At the r²SCAN level, V12GaO30 (Pmm2, orthorhombic) (remark: the magnetic order is undecided) shows a largest atomic moment of 0.19 μB, a magnetisation of 0.02 T, a size of the spin polarisation at Fermi level of 56 % and a lead of parallel spins over the best other order of 0.0 meV per magnetic atom. At the r²SCAN level, YFe8Al4 (I4/mmm) shows a density of 5.88 g/cm³, an energy above competing phases of 77 meV/atom, a cohesive energy of 4.47 eV/atom and a states at Fermi level of 0.60 per eV per atom. At the r²SCAN level, Zn3RuO5 (Pnma) shows a density of 5.98 g/cm³, an energy above competing phases of 77 meV/atom and a cohesive energy of 4.18 eV/atom. According to r²SCAN, hexagonal cesium magnesium chloride (P6_3/mmc, hexagonal) has a net magnetic moment of 0.0 μB per atom.